Simulation summary

| Formula | Space group | Method | Absorption of a small sphere in water (400 to 700 nm) [μm²/μm³] | Absorption of a small sphere in water (700 to 1350 nm) [μm²/μm³] |
|---|---|---|---|---|
| rhombohedral NiAsO₂ | R3̄m | r²SCAN+U | 33 | 10 |